| Compound | Space group | Theory | Result |
|---|---|---|---|
| C₂H₄Cl₂Pt | P-1 | HSE06 | computed electronic band gap 3.66 eV |
| LiNbO3-type PbZnO3 | R3c | r²SCAN | Pb-site Vzz 10.3 ×10²¹ V/m²; EFG asymmetry parameter η at the Pb site 0.00; Zn-site Vzz 3.13 ×10²¹ V/m²; EFG asymmetry parameter η at the Zn site 0.00; absolute value of eQV_zz/h at the zinc nucleus 9.22 MHz; frequency of the uppermost Zn NQR line 2.77 MHz |
| ZrCrFe | Amm2 | r²SCAN | mean Bader atomic volume of zirconium 15.2 Å³; mean Bader atomic volume of chromium 15.5 Å³; mean Bader atomic volume of iron 16.4 Å³ |
| La₃GeSb | Cmcm | r2SCAN+rVV10 | mean Bader atomic volume of lanthanum 27.7 Å³; mean Bader atomic volume of germanium 34.5 Å³; mean Bader atomic volume of antimony 43.6 Å³ |
| Tl2U3Te6 | C2/m | HSE06 | computed electronic band gap 0.00 eV |
| Sr₄CaO₅ | I4/m | r²SCAN | pressure derivative of the band gap -3.9 meV/GPa; computed band gap volume deformation potential 0.38 eV; computed direct-gap volume deformation potential aV 1.18 eV; B 97.0 GPa |
| ZrIrGe | Pnma | r²SCAN | spectral reflectance R(λ) at 450 nm 46 %; spectral reflectance R(λ) at 550 nm 48 %; spectral reflectance R(λ) at 633 nm 53 %; spectral reflectance R(λ) at 650 nm 53 % |
| MgInGa | P-62m | r²SCAN | CIELAB lightness L* 93; colour parameter a* 0.00; CIELAB yellow-blue coordinate b* 0.00; C* (CIELAB color) 0.00 |
| TaNb₄Ni₄P₄ | I4/m | r²SCAN | stiffness matrix element C16 0.7 GPa |
| ScMo₃ | Immm | r²SCAN | nearest-neighbour Mo–Mo distance 2.67 Å; Sc–Mo nearest-neighbor distance 2.80 Å |
| Pr₃Si₂ | P4/mbm | r²SCAN | mean Bader atomic volume of praseodymium 25.8 Å³; mean Bader atomic volume of silicon 29.4 Å³ |
| BaSF | C2/m | r²SCAN | ratio of bulk to shear moduli (K/G) 2.05; P-wave velocity VP 4.15 km s⁻¹; transverse acoustic velocity 2.25 km s⁻¹; mean sound speed 2.51 km s⁻¹; characteristic Debye temperature Θ 264 K; minimum lattice thermal conductivity 0.60 W/(m·K) |
| V₂MnRh₃ | Cmmm | r²SCAN | mean Bader effective charge QB of V 1.12 e; mean Bader effective charge QB of Mn 0.64 e; mean Bader effective charge QB of Rh -0.96 e |
| Sr₅Zn | C2/m | r²SCAN | resistivity–mean free path product along the worst axis 54.6 ×10⁻¹⁶ Ω m²; degree of spin polarization of the current 4 % |
| Au₂In₃Al | P-4m2 | r²SCAN | ωp 7.41 eV; root mean square (RMS) electron velocity on the Fermi surface 12.4 ×10⁵ m/s; electrical resistivity times electron MFP 11.8 ×10⁻¹⁶ Ω m²; minimum plasma frequency 7.26 eV; maximum plasma frequency 7.48 eV; ρλ product along the best axis 11.5 ×10⁻¹⁶ Ω m² |
| Zr2Ti2GeSi | P4mm | r²SCAN | Ti-site Vzz -1.43 ×10²¹ V/m²; EFG asymmetry parameter η at the Ti site 0.18; absolute value of eQV_zz/h at the titanium nucleus 8.53 MHz; frequency of the uppermost Ti NQR line 1.82 MHz; Ge-site Vzz -0.75 ×10²¹ V/m²; EFG asymmetry parameter η at the Ge site 0.00 |